Computed values

Tersoff (force field) gives GeSi3 (P-6m2) (+1.5% biaxial strain in the (11-20) plane, other dimensions held) a lowest zone-center optical phonon frequency (negative if imaginary) of 86.97 1/cm.
PET-OMat-S (machine-learned potential) gives W2Ir3Co3 (Amm2) a lowest zone-center optical phonon frequency (negative if imaginary) of 96.16 1/cm.